First-principles data

tetragonal Pd5YCaGe2 (P4/mmm) was studied in HSE06, where its density of states within about 0.4 eV of the Fermi level equals 0.388 states/eV per atom.
The neutral N vacancy in cubic GaSc3N (Pm-3m) (35-atom host supercell) was studied in r2SCAN+SOC, where its density of states within about 0.4 eV of the Fermi level equals 0.564 states/eV per atom.
Within HSE06+D3(BJ), trigonal W9Nb3S16Cl2Te6 (P3) (near pair) is found to have a density of states within about 0.4 eV of the Fermi level of 0.222 states/eV per atom.
Fe2Co3Pd3 (P-4m2) was studied in PBEsol, where its density of states within about 0.4 eV of the Fermi level equals 0.846 states/eV per atom, its spin polarisation near the Fermi level equals -55.43 % and its largest spin moment on one atom equals 3.047 μB.
Within HSE06, the neutral In vacancy in cubic In6Zr (Fm-3m) (28-atom host supercell) is found to have a density of states within about 0.4 eV of the Fermi level of 0.438 states/eV per atom.
Within PBEsol, a Li dopant on a Ca site in rhombohedral Zn3RuCa2 (R-3m) (1 out of 8) is found to have a density of states within about 0.4 eV of the Fermi level of 0.448 states/eV per atom.
Within LDA, Y4CoPd (C2/c) is found to have a density of states within about 0.4 eV of the Fermi level of 1.167 states/eV per atom.
tetragonal Pt5MgAs (P4/mmm) was studied in rSCAN, where its density of states within about 0.4 eV of the Fermi level equals 0.412 states/eV per atom.
A Sr dopant on a Ba site (site 2 of 2) in trigonal Sn2FeBa3O9 (P-3m1) (1 out of 9) was studied in PBEsol, where its density of states within about 0.4 eV of the Fermi level equals 0.162 states/eV per atom, its spin polarisation near the Fermi level equals 10.77 %, its net spin moment of the cell equals 12 μB and its largest spin moment on one atom equals 3.101 μB.
Within AM05, the neutral S vacancy in triclinic Nb5S2 (P-1) (28-atom host supercell) is found to have a density of states within about 0.4 eV of the Fermi level of 0.745 states/eV per atom.
orthorhombic Ru3NbTa2GeSi2 (Amm2) was studied in optB88-vdW, where its density of states within about 0.4 eV of the Fermi level equals 0.660 states/eV per atom.
Ga substituting for Ag (site 2 of 2) in 4H-Ag (P63/mmc) (6.25% Ga) was studied in HSE06, where its density of states within about 0.4 eV of the Fermi level equals 0.281 states/eV per atom.
Within AM05, a Pb dopant on an Al site (next to 8 Al and 4 W) in tetragonal Al5RuW2 (P4/mmm) (1 out of 20) is found to have a density of states within about 0.4 eV of the Fermi level of 0.647 states/eV per atom.
Within PBEsol, a neutral C interstitial in SnGe14C (P3m1) (48-atom cell) is found to have a density of states within about 0.4 eV of the Fermi level of 0.114 states/eV per atom.
A Mn dopant on a Ti site in trigonal TiB2 (P-3m1) (1 out of 18) was studied in HSE06, where its density of states within about 0.4 eV of the Fermi level equals 0.099 states/eV per atom, its spin polarisation near the Fermi level equals 16.37 %, its net spin moment of the cell equals 3.915 μB and its largest spin moment on one atom equals 3.681 μB.
Within SOGGA, Y7Ni2TeSe (Imm2) is found to have a density of states within about 0.4 eV of the Fermi level of 0.934 states/eV per atom.
A Ga dopant on an Al site in L21 AlPd2Sc (1 out of 8) was studied in PBEsol, where its density of states within about 0.4 eV of the Fermi level equals 0.510 states/eV per atom.
Within LDA, F substituting for O in BaRuO3 (P63mc) (8.33% F) (remark: doubtful: the cells may differ in a second way, such as a distortion that only some of them made, so their differences needn't come from the stated change) is found to have a density of states within about 0.4 eV of the Fermi level of 0.571 states/eV per atom.
Within r2SCAN+SOC, a Ga dopant on a Si site (site 2 of 2) in trigonal Pd2Si (P31m) (1 out of 9) is found to have a density of states within about 0.4 eV of the Fermi level of 0.246 states/eV per atom.
orthorhombic BiPd2Sr (Pmmn) was studied in r2SCAN+SOC, where its density of states within about 0.4 eV of the Fermi level equals 0.474 states/eV per atom.
Within r2SCAN+D4, a Cu dopant on an Ag site (10-fold site) in triclinic Ga4Ag8Sr (P-1) (1 out of 16) is found to have a density of states within about 0.4 eV of the Fermi level of 0.287 states/eV per atom.
hexagonal Cr2N was studied in r2SCAN+rVV10, where its density of states within about 0.4 eV of the Fermi level equals 1.018 states/eV per atom.
Within rev-vdW-DF2, TiRh4Al3 (P4/mmm) is found to have a density of states within about 0.4 eV of the Fermi level of 0.559 states/eV per atom.
Within AM05, trigonal Rh2SrO6 (P-31m) is found to have a density of states within about 0.4 eV of the Fermi level of 0.791 states/eV per atom, a spin polarisation near the Fermi level of 2.24 % and a largest spin moment on one atom of 0.520 μB.
Within r2SCAN, tetragonal Hf3B2 (P4/mbm) is found to have a density of states within about 0.4 eV of the Fermi level of 0.783 states/eV per atom.
Neutral interstitial H in hexagonal Co3Rh3W2 (P-6m2) (24-atom host supercell) was studied in r2SCAN, where its density of states within about 0.4 eV of the Fermi level equals 0.564 states/eV per atom, its spin polarisation near the Fermi level equals -0.92 %, its net spin moment of the cell equals 10 μB and its largest spin moment on one atom equals 1.351 μB.
A Mg dopant on a Pt site in trigonal Al3Pt2 (P-3m1) (1 out of 18) was studied in PBEsol, where its density of states within about 0.4 eV of the Fermi level equals 0.186 states/eV per atom.
Within HSEsol, a neutral Nb vacancy in KBa3Nb4O12 (P4/mmm) (40-atom cell) is found to have a density of states within about 0.4 eV of the Fermi level of 0.091 states/eV per atom.
A Pd dopant on a Pt site in monoclinic PtIr3 (C2/m) (1 out of 9) was studied in PBEsol, where its density of states within about 0.4 eV of the Fermi level equals 1.077 states/eV per atom.
A Hf dopant on an Y site in rhombohedral ordered YAs0.5Sb0.5 (R-3m) (1 out of 14) was studied in optPBE-vdW, where its density of states within about 0.4 eV of the Fermi level equals 0.182 states/eV per atom.
Within HSE06, a Cd dopant on a Zn site in hexagonal Zn2CoLa6 (P-62m) (1 out of 6) is found to have a density of states within about 0.4 eV of the Fermi level of 0.970 states/eV per atom.
Within r2SCAN+SOC, an isolated sheet of WNbS3Se is found to have a density of states within about 0.4 eV of the Fermi level of 0.406 states/eV per atom.